Computed values

Within MACE-MPA-0+D3(BJ) (machine-learned potential), trigonal ordered MoS1.5Se0.5 in P3m1 (uniaxial strain ∥ [1-100]: +1.5%) is found to have a total energy per atom referenced to zero strain of 3.221 meV atom⁻¹ and a uniaxial normal stress (compression negative) of 3.714 GPa.
Within PET-OMat-S (machine-learned potential), cubic SrF2 in Fm-3m (biaxial ε_∥ = +2%, (110) plane) is found to have a total energy per atom referenced to zero strain of 4.699 meV atom⁻¹ and an average in-plane stress (σ_xx + σ_yy)/2 (tensile > 0) of 2.192 GPa.
Sr2TiNbO6 in P4/mmm (+1.6% uniaxial strain along [001]) was studied in MACE-MPA-0 (machine-learned potential), where its total energy per atom referenced to zero strain equals 2.632 meV atom⁻¹ and its uniaxial normal stress (compression negative) equals 3.958 GPa.
Within r²SCAN, tetragonal NaGe5 in P-42_1m (uniaxial [110] strain of +2%, laterally clamped) (remark: doubtful) is found to have a total energy per atom referenced to zero strain of 3.366 meV atom⁻¹.
Within GGA-PBE, hexagonal SnTi2 in P6_3/mmc (biaxial ε_∥ = +1%, (0001) plane) is found to have a total energy per atom referenced to zero strain of 3.666 meV atom⁻¹ and an average in-plane stress (σ_xx + σ_yy)/2 (tensile > 0) of 2.740 GPa.
Within GFN1-xTB (tight binding), trigonal AlGa5As6 in P3m1 (biaxial ε_∥ = -2.4%, (0001) plane) is found to have a total energy per atom referenced to zero strain of 9.294 meV atom⁻¹ and an average in-plane stress (σ_xx + σ_yy)/2 (tensile > 0) of -2.965 GPa.
Within MACE-MPA-0 (machine-learned potential), monoclinic NiZr2P in P2_1/m (biaxial ε_∥ = +0.8%, (001) plane) is found to have a total energy per atom referenced to zero strain of 1.643 meV atom⁻¹ and an average in-plane stress (σ_xx + σ_yy)/2 (tensile > 0) of 1.967 GPa.
monoclinic GaScO3 in C2/m (+1.12% shear, axes [001] and [010]) was studied in GGA-PBEsol, where its total energy per atom referenced to zero strain equals 0.278 meV atom⁻¹ and its shear stress component equals 0.654 GPa.
tetragonal Tl6Sb5Bi in P-4m2 (uniaxial [100] strain of -3%, laterally clamped) was studied in SevenNet-0 (machine-learned potential), where its total energy per atom referenced to zero strain equals 5.030 meV atom⁻¹ and its uniaxial normal stress (compression negative) equals -1.356 GPa.
Within GFN1-xTB (tight binding), 3C-SiC in F-43m (uniaxial strain ∥ [001]: -2.4%) is found to have a total energy per atom referenced to zero strain of 4.944 meV atom⁻¹ and a uniaxial normal stress (compression negative) of -5.753 GPa.
Within SevenNet-l3i5 (machine-learned potential), Fe6PtGe in P4/mmm (-1.6% uniaxial strain along [001]) (remark: doubtful: it relaxed to a cell whose proportions differ from the given one's by over 8%) is found to have a total energy per atom referenced to zero strain of 0.483 meV atom⁻¹ and a uniaxial normal stress (compression negative) of -0.678 GPa.
Within PET-OMAD-S (machine-learned potential), GaAlAsBi in Pmm2 (+2% uniaxial strain along [001]) is found to have a total energy per atom referenced to zero strain of 1.413 meV atom⁻¹ and a uniaxial normal stress (compression negative) of 0.881 GPa.
orthorhombic AlCoMoTi in Pmmm (biaxial ε_∥ = +1.5%, (010) plane) was studied in EAM (force field) (remark: doubtful: it relaxed to a cell whose proportions differ from the given one's by over 8%), where its total energy per atom referenced to zero strain equals 4.408 meV atom⁻¹ and its average in-plane stress (σ_xx + σ_yy)/2 (tensile > 0) equals 2.945 GPa.
Within PET-OMAD-S (machine-learned potential), hexagonal SiO2 in P6_222 (uniaxial strain ∥ [11-20]: -2%) is found to have a total energy per atom referenced to zero strain of 2.035 meV atom⁻¹ and a uniaxial normal stress (compression negative) of -2.312 GPa.
monoclinic ordered Cd0.5Zn0.5Ga2O4 in C2/m (biaxial ε_∥ = +0.5%, (001) plane) was studied in GGA-PBE, where its total energy per atom referenced to zero strain equals 0.443 meV atom⁻¹ and its average in-plane stress (σ_xx + σ_yy)/2 (tensile > 0) equals 1.469 GPa.
Within PET-OMat-S (machine-learned potential), rhombohedral ordered Hf0.4Ti0.6N in R-3m (uniaxial [0001] strain of +2.4%, laterally clamped) is found to have a total energy per atom referenced to zero strain of 7.877 meV atom⁻¹ and a uniaxial normal stress (compression negative) of 9.843 GPa.
Within PET-OMAD-S (machine-learned potential), A15 GaMo3 (biaxial ε_∥ = +2.4%, (110) plane) is found to have a total energy per atom referenced to zero strain of 20.73 meV atom⁻¹ and an average in-plane stress (σ_xx + σ_yy)/2 (tensile > 0) of 9.134 GPa.
Within PET-OMAD-S (machine-learned potential), an isolated sheet of WSSe (-1.2% in-plane biaxial strain) is found to have a total energy per atom referenced to zero strain of 4.611 meV atom⁻¹ and an average in-plane stress σ_2D (+ tensile, − compressive) of -2.103 N/m.
ZnO in F-43m (-4.5% biaxial strain in the (110) plane) was studied in PET-OMat-S (machine-learned potential), where its total energy per atom referenced to zero strain equals 31.17 meV atom⁻¹ and its average in-plane stress (σ_xx + σ_yy)/2 (tensile > 0) equals -8.836 GPa.
An isolated sheet of MoSSe (-1% in-plane biaxial strain) was studied in Stillinger-Weber (force field), where its total energy per atom referenced to zero strain equals 2.516 meV atom⁻¹ and its average in-plane stress σ_2D (+ tensile, − compressive) equals -1.381 N/m.
Ru2Rh3Co3 in P3m1 (+3% biaxial strain in the (0001) plane, other dimensions held) was studied in GGA-PBEsol (remark: doubtful), where its total energy per atom referenced to zero strain equals 41.19 meV atom⁻¹.
Within PET-MAD-S 1.6 (machine-learned potential), Ca2ZnN2 in I4/mmm (+2.4% uniaxial strain along [110], other dimensions held) is found to have a total energy per atom referenced to zero strain of 3.850 meV atom⁻¹ and a uniaxial normal stress (compression negative) of 3.093 GPa.
monoclinic AlGaO3 in Cm (biaxially strained by -4.5% in the (001) plane, cell otherwise fixed) was studied in PET-OMAD-S (machine-learned potential), where its total energy per atom referenced to zero strain equals 53.81 meV atom⁻¹ and its average in-plane stress (σ_xx + σ_yy)/2 (tensile > 0) equals -20.13 GPa.
Within PET-OMat-S (machine-learned potential), tetragonal PbSnSi2Ge4 in I-4 (biaxial ε_∥ = +1%, (001) plane) is found to have a total energy per atom referenced to zero strain of 1.457 meV atom⁻¹ and an average in-plane stress (σ_xx + σ_yy)/2 (tensile > 0) of 0.875 GPa.